Calculated properties

1. rhombohedral BaTiO₃, calcium replacing titanium: r2SCAN distance between Ca and its nearest neighbor O in the 0 charge state 2.20 Å, Δr(Ca) from the lattice site, q = 0 0.12 Å, distance between Ca and its nearest neighbor O in the -2 charge state 2.22 Å, Δr(Ca) from the lattice site, q = -2 0.11 Å